Calculations on BiNiIO6 in P-31c with r2SCAN yield an average Bader volume of Bi of 17.8 Å3, an average Bader volume of Ni of 8.7 Å3, an average Bader volume of I of 8.6 Å3 and an average Bader volume of O of 13.5 Å3. Calculations on the Ag-Zn-Al compound Ag₃Zn₃Al in P6₃/m, hexagonal with r2SCAN yield an average Bader volume of Ag of 18.4 Å3, an average Bader volume of Zn of 13.9 Å3 and an average Bader volume of Al of 11.5 Å3. With r2SCAN+rVV10, we obtain for C₁₆H₁₉NO₃ in P1̄, triclinic an average Bader volume of C of 9.4 Å3, an average Bader volume of H of 6.3 Å3, an average Bader volume of O of 15.0 Å3 and an average Bader volume of N of 8.6 Å3. Calculations on Rb3Nd2TbS6 in C2/m with r2SCAN+rVV10 yield an average Bader volume of Rb of 27.6 Å3, an average Bader volume of Nd of 19.3 Å3, an average Bader volume of Tb of 16.5 Å3 and an average Bader volume of S of 33.8 Å3. With r2SCAN, we obtain for the Rh-Ir-In compound Rh₂IrIn₄ in R3̄m, rhombohedral an average Bader volume of Rh of 19.5 Å3, an average Bader volume of Ir of 20.0 Å3 and an average Bader volume of In of 17.4 Å3. With r2SCAN, we obtain for Ba4YbRu3O12 in Cm an average Bader volume of Ba of 22.7 Å3, an average Bader volume of Yb of 11.6 Å3, an average Bader volume of Ru of 10.0 Å3 and an average Bader volume of O of 12.9 Å3. With r2SCAN, we obtain for La5Co2Sn in I4/mcm an average Bader volume of La of 26.9 Å3, an average Bader volume of Co of 25.3 Å3 and an average Bader volume of Sn of 41.7 Å3. With r2SCAN, we obtain for LaNiN₃ (lanthanum nickel nitride) in C2/m, monoclinic an average Bader volume of La of 21.8 Å3, an average Bader volume of Ni of 15.4 Å3 and an average Bader volume of N of 14.2 Å3. With r2SCAN, we obtain for CaPd4ZnAl2 in R-3m an average Bader volume of Ca of 13.7 Å3, an average Bader volume of Pd of 23.2 Å3, an average Bader volume of Zn of 10.7 Å3 and an average Bader volume of Al of 8.7 Å3. With r2SCAN, we obtain for the Y-Pd-Cd compound Y₁₀PdCd₃ in P6₃/mmc, hexagonal an average Bader volume of Y of 23.9 Å3, an average Bader volume of Pd of 37.8 Å3 and an average Bader volume of Cd of 39.6 Å3. Calculations on La₂AuZn₄Ge₃ (lanthanum gold zinc germanide) in P4̄m2, tetragonal with r2SCAN yield an average Bader volume of La of 22.6 Å3, an average Bader volume of Au of 24.2 Å3, an average Bader volume of Zn of 15.2 Å3 and an average Bader volume of Ge of 22.5 Å3. With r2SCAN, we obtain for the V-Ni-Ru compound V₂Ni₃Ru in Cmmm, orthorhombic an average Bader volume of V of 9.6 Å3, an average Bader volume of Ni of 12.0 Å3 and an average Bader volume of Ru of 15.2 Å3. With r2SCAN, we obtain for the Ba-Pd-Zn compound BaPd₃Zn₂ in P6/mmm, hexagonal an average Bader volume of Ba of 24.6 Å3, an average Bader volume of Pd of 20.5 Å3 and an average Bader volume of Zn of 13.8 Å3. With r2SCAN, we obtain for LaCuO₃ (lanthanum copper oxide) in P2₁/c, monoclinic an average Bader volume of La of 20.2 Å3, an average Bader volume of Cu of 9.2 Å3 and an average Bader volume of O of 15.0 Å3. Calculations on Rb₃BeCl₅ (rubidium beryllium chloride) in I4/mcm, tetragonal with r2SCAN+rVV10 yield an average Bader volume of Rb of 27.1 Å3, an average Bader volume of Be of 1.8 Å3 and an average Bader volume of Cl of 33.4 Å3. Calculations on potassium hexahydroxostannate(IV) (K₂Sn(OH)₆) in R3̄, rhombohedral with r2SCAN yield an average Bader volume of K of 18.6 Å3, an average Bader volume of Sn of 10.0 Å3, an average Bader volume of O of 16.2 Å3 and an average Bader volume of H of 1.9 Å3. With r2SCAN+rVV10, we obtain for PdAu₂Sb₆ (palladium gold antimonide) in P3̄1m, trigonal an average Bader volume of Pd of 22.2 Å3, an average Bader volume of Au of 23.6 Å3 and an average Bader volume of Sb of 26.6 Å3. With r2SCAN, we obtain for Na₂IrTeO₆ in R3, rhombohedral an average Bader volume of Na of 8.3 Å3, an average Bader volume of Ir of 12.6 Å3, an average Bader volume of Te of 9.2 Å3 and an average Bader volume of O of 14.7 Å3. With r2SCAN, we obtain for Pd₃Te₂ (palladium telluride) in Ibam, orthorhombic an average Bader volume of Pd of 17.8 Å3 and an average Bader volume of Te of 23.4 Å3. With r2SCAN, we obtain for the Mo-Co-Ru compound MoCoRu₂ in P4/mmm, tetragonal an average Bader volume of Mo of 12.7 Å3, an average Bader volume of Co of 11.0 Å3 and an average Bader volume of Ru of 14.7 Å3. Calculations on the Y-Mn-Ni compound Y₃MnNi₈ in R3m, rhombohedral with r2SCAN yield an average Bader volume of Y of 14.1 Å3, an average Bader volume of Mn of 13.9 Å3 and an average Bader volume of Ni of 14.5 Å3. With r2SCAN+rVV10, we obtain for C₁₅H₁₄BrNO₃ in P1̄, triclinic an average Bader volume of C of 9.0 Å3, an average Bader volume of H of 6.2 Å3, an average Bader volume of O of 13.0 Å3, an average Bader volume of N of 22.9 Å3 and an average Bader volume of Br of 34.1 Å3. Calculations on Sr₂InHfO₆ (strontium indium hafnium oxide) in P2₁/c, monoclinic with r2SCAN yield an average Bader volume of Sr of 16.4 Å3, an average Bader volume of In of 11.1 Å3, an average Bader volume of Hf of 9.7 Å3 and an average Bader volume of O of 14.2 Å3. With r2SCAN, we obtain for Sc₆Se₅S in C2/m, monoclinic an average Bader volume of Sc of 11.5 Å3, an average Bader volume of Se of 29.4 Å3 and an average Bader volume of S of 25.1 Å3.